La4NiSn [P21/m, No. 11]
functional: r2SCAN
plasma frequency: 1.75 eV
rms Fermi velocity: 2.34 ×10⁵ m/s
resistivity times mean free path: 40.8 ×10⁻¹⁶ Ω m²
lowest plasma frequency: 1.33 eV
highest plasma frequency: 2.24 eV
resistivity times mean free path along best axis: 25.3 ×10⁻¹⁶ Ω m²

Y2RhIn [P4/mmm, No. 123]
functional: r2SCAN
plasma frequency: 4.24 eV
rms Fermi velocity: 5.43 ×10⁵ m/s
resistivity times mean free path: 16.1 ×10⁻¹⁶ Ω m²
lowest plasma frequency: 2.75 eV
highest plasma frequency: 4.81 eV
resistivity times mean free path along best axis: 12.7 ×10⁻¹⁶ Ω m²